Ca2PbSnSi2O10 (P21) by r²SCAN → heat of formation -2.50 eV per atom
Pb2TiGeO6 (Fm-3m), (110) surface by r²SCAN → surface energy γ 0.72 J/m²
Tl2Ag7Zn16Al7Te32 (Cmm2) by HSEsol → calculated band gap 0.91 eV
tetragonal Li2FeAlO4 (I-4), V_O^{0} center by r2SCAN+U → change in total supercell magnetisation on introducing a vacancy 0.00 μ_B